[DFT-PBEsol] Au8OF6 in R-3, no. 148: single-crystal elastic constant C33 = 107.8 GPa, single-crystal elastic constant C44 = 6.25 GPa, ν_VRH = 0.461, longitudinal sound speed in the polycrystalline material = 2.973 km/s, aggregate shear-wave velocity V_S = 0.803 km/s, Debye temperature derived from elastic moduli = 110.1 K
[DFT-PBEsol] Ni2YCaAs2 in P-3m1, no. 164: single-crystal elastic constant C33 = 116.0 GPa, single-crystal elastic constant C44 = 45.22 GPa, orientationally averaged unscreened plasma frequency = 3.504 eV, unscreened plasma energy in the basal plane = 4.274 eV, Drude plasma energy ħω_p along the c axis = 0.560 eV, orientationally averaged ρλ figure of merit = 23.46 10⁻¹⁶ Ω m²